First-principles data

Zr$_{4}$CoNiPt$_{2}$ (space group Pm, monoclinic) was studied in MACE-MPA-0 (machine-learned potential), where its formation energy equals -0.72 eV per atom.
Within HSE06+D3(BJ), Hf$_{4}$S$_{3}$Se$_{4}$Te (space group P3m1, trigonal) is found to have a formation energy of -1.59 eV per atom.
SrNb$_{2}$O$_{6}$ (space group P2$_{1}$/c, monoclinic) was studied in PBEsol, where its formation energy equals -2.99 eV per atom.
Within rVV10, W$_{4}$Te$_{3}$Se$_{9}$ (space group P1, triclinic) is found to have a formation energy of -0.10 eV per atom.
Within PBEsol, K4AgCl5 (space group I4) is found to have a formation energy of -1.66 eV per atom.
Within PBEsol, Zr$_{2}$CoSi (space group Pmc2$_{1}$, orthorhombic) is found to have a formation energy of -0.70 eV per atom.
In$_{5}$Ga$_{2}$N$_{7}$ (space group I$\bar{4}$m2, tetragonal) was studied in MACE-MPA-0 (machine-learned potential), where its formation energy equals -0.08 eV per atom.
A free-standing 2D crystal of Sb$_{2}$S$_{2}$Te (space group R$\bar{3}$m, rhombohedral) (1-layer-thick film) was studied in rMS-RPBEl (remark: doubtful: it includes the strain energy of another functional's geometry), where its formation energy equals -0.08 eV per atom.
Sc$_{4}$BiTeSe$_{2}$ (space group I$\bar{4}$m2, tetragonal) was studied in MS0 (remark: doubtful: it includes the strain energy of another functional's geometry), where its formation energy equals -1.26 eV per atom.
Cd$_{5}$HgO$_{6}$ (space group C2/m, monoclinic) was studied in r2SCAN+D3(BJ), where its formation energy equals -1.12 eV per atom.
Tl$_{2}$CdGeSe$_{4}$ (space group I$\bar{4}$2m, tetragonal) was studied in rev-vdW-DF2, where its formation energy equals -0.43 eV per atom.
Hf$_{2}$AlN (space group R$\bar{3}$m, rhombohedral) was studied in SOGGA (remark: doubtful: it includes the strain energy of another functional's geometry), where its formation energy equals -1.15 eV per atom.
Within PET-OMat-S (machine-learned potential), Sc$_{6}$GeTe$_{5}$ (space group C2/m, monoclinic) is found to have a formation energy of -1.12 eV per atom.
Within BEEF-vdW, Ba$_{9}$Ga$_{4}$ (space group I4/m, tetragonal) (remark: doubtful: it includes the strain energy of another functional's geometry) is found to have a formation energy of -0.25 eV per atom.
Within r2SCAN, TiWSi4 (space group C2/m) is found to have a formation energy of -0.20 eV per atom.
GaIn3SbP2As (space group Cm) was studied in r2SCAN, where its formation energy equals -0.30 eV per atom.
Within LDA, TiSn2S6 (space group R-3) (remark: doubtful: it relaxed to a cell whose proportions differ from the given one's by over 8%) is found to have a formation energy of -0.75 eV per atom.
Ti$_{4}$Zn$_{2}$AlGa$_{5}$ (space group Cm, monoclinic) was studied in r2SCAN+D3(BJ)-ATM (remark: doubtful: it includes the strain energy of another functional's geometry), where its formation energy equals -0.48 eV per atom.
IrCuS$_{3}$ (space group C2/m, monoclinic) was studied in LDA (remark: doubtful: it includes the strain energy of another functional's geometry), where its formation energy equals -0.43 eV per atom.
Cu$_{2}$CdGeSe$_{2}$Te$_{2}$ (space group Fmm2, orthorhombic) was studied in r2SCAN, where its formation energy equals -0.30 eV per atom.
Ca$_{6}$Cu$_{6}$AsP$_{3}$Sb$_{2}$ (space group P$\bar{6}$, hexagonal) was studied in PBEsol, where its formation energy equals -0.74 eV per atom.
Within PET-OMat-S (machine-learned potential), ZrPd$_{5}$In$_{4}$ (space group P4/mmm, tetragonal) is found to have a formation energy of -0.54 eV per atom.
Within HSE06, Sc$_{4}$NS (space group C2/m, monoclinic) (remark: doubtful: it includes the strain energy of another functional's geometry) is found to have a formation energy of -1.33 eV per atom.
Within r2SCAN+SOC, TaIrZn$_{2}$ (space group F$\bar{4}$3m, cubic) is found to have a formation energy of -0.33 eV per atom.